Within DFT-LDA, SrPd2Sn2 (C2/m) is found to have a density of states within about 0.2 eV of the Fermi level of 0.462 states/eV per atom.
CoCuPd8 (Cmmm) (at 6 GPa) was studied in EAM (force field), where its volume equals 13.7 Å³ per atom.
VMn3In2C2 (P3m1) was studied in DFT-LDA, where its net magnetic moment equals 0.80 μB per atom.
Lu2SbO2 (I4/mmm) was studied in DFT (PBEsol), where its density of states within about 0.2 eV of the Fermi level equals 0.119 states/eV per atom, its Drude plasma energy (mean over directions) equals 4.889 eV, its Drude plasma energy (in the basal plane) equals 5.981 eV, its Drude plasma energy (along c) equals 0.385 eV, its resistivity times mean free path, ρλ (mean over directions) equals 23.98 10⁻¹⁶ Ω m² and its resistivity times mean free path, ρλ (in the basal plane) equals 16.02 10⁻¹⁶ Ω m².
InSnSb (F-43m) was studied in PET-OMat-S (machine-learned potential), where its formation energy equals 0.15 eV per atom.
thortveitite-type Sc2Ge2O7 (+3% biaxial strain in the (100) plane) was studied in optB88-vdW, where its volume equals 13.1 Å³ per atom.
LiCa2NSe (P4/mmm) was studied in DFT (PBEsol), where its volume equals 18.0 Å³ per atom.
CuPS3 (P4_2/mnm) (at 2 GPa) was studied in r2SCAN meta-GGA, where its static dielectric constant equals 8.6.
Within EV93, Mg2CdZnO4 (Cm) is found to have a mean electronic relative permittivity of 3.644 and a long-wavelength refractive index (mean over directions) of 1.909.
Within r2SCAN meta-GGA, Rb2NaLiS2 (P-4m2) is found to have a formation energy of -1.32 eV per atom.
Within PET-OMat-S (machine-learned potential), Ti4Si2CN (P-3m1) is found to have a formation energy of -1.03 eV per atom.
FeCuN (P4/nmm) (at 12 GPa) was studied in r2SCAN+SOC, where its density of states within about 0.2 eV of the Fermi level equals 0.509 states/eV per atom, its largest spin moment on one atom equals 3.082 μB and its largest orbital moment on one atom, in size equals 0.023 μB.